Computed values

[derived from r2SCAN and from the RPA on formation and cohesion (on PBE's orbitals)] rocksalt YSb: formation energy correction (RPA) = 0.05 eV atom⁻¹
[derived from r2SCAN and from the RPA on formation and cohesion (on PBE's orbitals)] ScZrN2 (I41/amd): formation energy correction (RPA) = 0.13 eV atom⁻¹
[derived from r2SCAN and from the RPA on formation and cohesion (on PBE's orbitals)] half-Heusler VCoSn (F4̄3m, no. 216): formation energy correction (RPA) = -0.13 eV atom⁻¹
[derived from r2SCAN and from the RPA on formation and cohesion (on PBE's orbitals)] Be12 Nb1 (I4/mmm, no. 139): formation energy correction (RPA) = 0.01 eV atom⁻¹